Calculated properties

## gaseous BClI, name: chloroiodoboron
ωB97M-V//ωB97X-D3(BJ) results
remark: not checked against measurements
ionisation energy (vertical): 8.14 eV
vertical electron affinity (VEA): 0.92 eV
adiabatic electron affinity: 1.76 eV
E(neutral) − E(anion) at the anion's equilibrium geometry: 2.60 eV

## gas-phase dissociation SiMe2I⁻ → SiMe2 + I⁻
ωB97M-V//ωB97X-D3(BJ) results
remark: not checked against measurements
dissociation energy at 0 K: 1.14 eV